trirutile CuTa$_{2}$O$_{6}$ was studied in r²SCAN, where its saturation magnetization equals 0.11 T and its spin polarisation P(E$_{F}$) equals -100 %.